{"formula": "amorphous InZnO_x (In/Zn = 1/1)", "case": "In atom (bonded to 5 O; to 4 O without the defect; 2.70 Å from the defect) at interstitial H (charge +1; as a hydroxyl; nearest metals Zn at 2.3 Å, Zn at 2.5 Å, In at 2.7 Å, Zn at 2.7 Å and In at 2.9 Å)", "xc": "r2SCAN", "remark": "such values missed their lab check, which had only other elements; a learned potential made the glass; includes a lasting rearrangement of the glass; the sign means little, as η is near 1", "¹¹⁵In nuclear quadrupole coupling constant (C_Q) [MHz]": -126, "asymmetry ηQ of the quadrupole coupling tensor": 0.96}
{"formula": "a-In–Ga–Zn–O with cation ratio In:Ga:Zn = 1:1:4", "case": "In atom (with a share of the trapped electrons; neighbours O at 2.08, 2.11 and 2.12 Å; nearest metal In at 2.76 Å; 3.77 Å from the defect) at interstitial H (charge -1; as a hydroxyl; nearest metals Zn at 2.4 Å, Zn at 2.4 Å, Ga at 3.1 Å, In at 3.4 Å and Ga at 3.4 Å)", "xc": "r2SCAN", "remark": "such values missed their lab check, which had only other elements; a learned potential made the glass; metals trap two of the electrons, and in HSE06 such forms are almost never as stable as charge +1", "¹¹⁵In nuclear quadrupole coupling constant (C_Q) [MHz]": -198, "asymmetry ηQ of the quadrupole coupling tensor": 0.70}
{"formula": "low-density amorphous InGaZnO4 (4.75 g/cm³)", "case": "In atom (with a share of the trapped electrons; neighbours O at 2.10, 2.14 and 2.21 Å; nearest metal Zn at 2.63 Å; 4.96 Å from the defect) at interstitial H (charge -1; as a hydroxyl; nearest metals Zn at 2.4 Å, In at 2.7 Å, Ga at 3.0 Å, Zn at 3.4 Å and Zn at 4.0 Å)", "xc": "HSE06 on r2SCAN geometries", "remark": "such values missed their lab check, which had only other elements; a learned potential made the glass; metals trap two of the electrons, and in HSE06 such forms are almost never as stable as charge +1; includes a lasting rearrangement of the glass", "¹¹⁵In nuclear quadrupole coupling constant (C_Q) [MHz]": -350, "asymmetry ηQ of the quadrupole coupling tensor": 0.23}
{"formula": "a-In–Ga–Zn–O with cation ratio In:Ga:Zn = 10:1:1", "case": "In atom (bonded to 6 O; 3.71 Å from the defect) at an O vacancy (charge +2; the missing O was bonded to 3 In; nearest metals In at 2.1 Å, In at 2.3 Å, In at 2.5 Å, In at 2.9 Å and In at 3.4 Å)", "xc": "HSE06 on r2SCAN geometries", "remark": "such values missed their lab check, which had only other elements; a learned potential made the glass", "¹¹⁵In nuclear quadrupole coupling constant (C_Q) [MHz]": 142}
{"formula": "amorphous InZnO_x (In/Zn = 2/1)", "case": "In atom (bonded to 4 O; 3.36 Å from the defect) at interstitial H (charge -1; as H on metal; nearest metals In at 1.9 Å, In at 1.9 Å, In at 3.0 Å, In at 3.1 Å and In at 3.4 Å)", "xc": "r2SCAN", "remark": "such values missed their lab check, which had only other elements; a learned potential made the glass; the structure isn't a minimum in HSE06; usually not the lowest form at this charge", "¹¹⁵In nuclear quadrupole coupling constant (C_Q) [MHz]": -232, "asymmetry ηQ of the quadrupole coupling tensor": 0.09}
{"formula": "amorphous In-Ga-Zn oxide (In:Ga:Zn = 5:1:3)", "case": "In atom (bonded to 5 O; to 4 O without the defect; 2.91 Å from the defect) at interstitial H (charge +1; as a hydroxyl; nearest metals Zn at 2.6 Å, In at 2.8 Å, Zn at 2.8 Å, In at 2.9 Å and Ga at 3.0 Å)", "xc": "r2SCAN", "remark": "such values missed their lab check, which had only other elements; a learned potential made the glass; includes a lasting rearrangement of the glass; the sign means little, as η is near 1", "¹¹⁵In nuclear quadrupole coupling constant (C_Q) [MHz]": 173, "asymmetry ηQ of the quadrupole coupling tensor": 0.92}
{"formula": "a-In–Ga–Zn–O with cation ratio In:Ga:Zn = 2:1:1", "case": "In atom (neighbours O at 2.05, 2.07, 2.11 and 2.31 Å; H at 1.88 Å; nearest metal Ga at 3.12 Å; 1.88 Å from the defect) at an O vacancy holding one H (charge +1; as H on metal; the missing O was bonded to 4 In; nearest metals In at 2.0 Å, In at 2.3 Å, In at 2.5 Å, In at 2.7 Å and In at 3.6 Å)", "xc": "r2SCAN", "remark": "such values missed their lab check, which had only other elements; a learned potential made the glass", "¹¹⁵In nuclear quadrupole coupling constant (C_Q) [MHz]": -136, "asymmetry ηQ of the quadrupole coupling tensor": 0.71}
{"formula": "a-In–Ga–Zn–O with cation ratio In:Ga:Zn = 3:1:1", "case": "In atom (bonded to 5 O; 3.49 Å from the defect) at an O vacancy holding one H (charge -1; as H on metal; the missing O was bonded to 2 In and 1 Zn; nearest metals Ga at 1.1 Å, Zn at 1.8 Å, Zn at 2.0 Å, In at 3.3 Å and Zn at 3.4 Å)", "xc": "LAK on r2SCAN geometries", "remark": "such values missed their lab check, which had only other elements; a learned potential made the glass; it may ionize in a larger cell; metals trap two of the electrons, and in HSE06 such forms are almost never as stable as charge +1", "¹¹⁵In nuclear quadrupole coupling constant (C_Q) [MHz]": 141}
{"formula": "amorphous-phase In2O3", "case": "In atom (bonded to 6 O; 3.67 Å from the defect) at interstitial H (charge -1; as a hydroxyl; nearest metals In at 2.2 Å, In at 2.4 Å, In at 2.5 Å, In at 3.0 Å and In at 3.4 Å)", "xc": "r2SCAN", "remark": "such values missed their lab check, which had only other elements; a learned potential made the glass; it may ionize in a larger cell; metals trap two of the electrons, and in HSE06 such forms are almost never as stable as charge +1", "¹¹⁵In nuclear quadrupole coupling constant (C_Q) [MHz]": -187, "asymmetry ηQ of the quadrupole coupling tensor": 0.52}
{"formula": "a-In–Ga–Zn–O with cation ratio In:Ga:Zn = 1:2:1", "case": "In atom (bonded to 5 O; 3.75 Å from the defect) at an O vacancy (charge +2; the missing O was bonded to 1 In and 2 Ga; nearest metals In at 1.8 Å, Ga at 1.9 Å, Ga at 2.2 Å, Ga at 3.5 Å and Zn at 3.7 Å)", "xc": "HSE06 on r2SCAN geometries", "remark": "such values missed their lab check, which had only other elements; a learned potential made the glass; includes a lasting rearrangement of the glass", "¹¹⁵In nuclear quadrupole coupling constant (C_Q) [MHz]": -188}
{"formula": "amorphous In-Zn oxide (In:Zn = 1:3)", "case": "In atom (bonded to 5 O; to 6 O without the defect; 2.57 Å from the defect) at interstitial H (charge -1; as a hydroxyl; nearest metals Zn at 2.2 Å, In at 2.4 Å, Zn at 2.5 Å, In at 2.6 Å and Zn at 2.6 Å)", "xc": "LAK on r2SCAN geometries", "remark": "such values missed their lab check, which had only other elements; a learned potential made the glass; it may ionize in a larger cell; metals trap two of the electrons, and in HSE06 such forms are almost never as stable as charge +1; includes a lasting rearrangement of the glass", "¹¹⁵In nuclear quadrupole coupling constant (C_Q) [MHz]": -165}
{"formula": "amorphous InGaO_x (In/Ga = 1/2)", "case": "In atom (bonded to 4 O and 1 H; to 5 O without the defect; 1.98 Å from the defect) at interstitial H (charge -1; as H on metal; nearest metals In at 1.8 Å, In at 2.0 Å, Ga at 2.8 Å, In at 3.0 Å and In at 3.6 Å)", "xc": "LAK on r2SCAN geometries", "remark": "such values missed their lab check, which had only other elements; a learned potential made the glass; usually not the lowest form at this charge; includes a lasting rearrangement of the glass", "¹¹⁵In nuclear quadrupole coupling constant (C_Q) [MHz]": -177}
{"formula": "a-In–Ga–Zn–O with cation ratio In:Ga:Zn = 5:1:6", "case": "In atom (bonded to 5 O and 1 H; to 6 O without the defect; 2.08 Å from the defect) at an O vacancy holding two H (charge 0; as two H on metals; the missing O was bonded to 3 In; nearest metals In at 2.0 Å, In at 2.4 Å, In at 2.5 Å, In at 2.6 Å and In at 3.1 Å)", "xc": "LAK on r2SCAN geometries", "remark": "such values missed their lab check, which had only other elements; a learned potential made the glass; includes a lasting rearrangement of the glass", "¹¹⁵In nuclear quadrupole coupling constant (C_Q) [MHz]": 243}
{"formula": "a-In–Ga–Zn–O with cation ratio In:Ga:Zn = 3:1:2", "case": "In atom (bonded to 5 O; to 6 O without the defect; 2.48 Å from the defect) at an O vacancy (charge +2; the missing O was bonded to 3 In and 1 Zn; nearest metals In at 2.4 Å, In at 2.5 Å, In at 2.6 Å, Zn at 2.8 Å and In at 3.5 Å)", "xc": "LAK on r2SCAN geometries", "remark": "such values missed their lab check, which had only other elements; a learned potential made the glass", "¹¹⁵In nuclear quadrupole coupling constant (C_Q) [MHz]": -131}
{"formula": "amorphous In-Ga oxide (In:Ga = 3:1)", "case": "In atom (bonded to 6 O; 3.93 Å from the defect) at interstitial H (charge +1; as a hydroxyl; nearest metals In at 2.6 Å, In at 2.7 Å, In at 2.8 Å, Ga at 2.9 Å and In at 3.5 Å)", "xc": "LAK on r2SCAN geometries", "remark": "such values missed their lab check, which had only other elements; a learned potential made the glass", "¹¹⁵In nuclear quadrupole coupling constant (C_Q) [MHz]": -234}
{"formula": "amorphous InGaO_x (In/Ga = 1/1)", "case": "In atom (bonded to 6 O at 2.03 to 2.36 Å), undefected host, quenched structure no. 2", "xc": "LAK on r2SCAN geometries", "remark": "such values missed their lab check, which had only other elements; a learned potential made the glass; the sign means little, as η is near 1", "¹¹⁵In nuclear quadrupole coupling constant (C_Q) [MHz]": -253}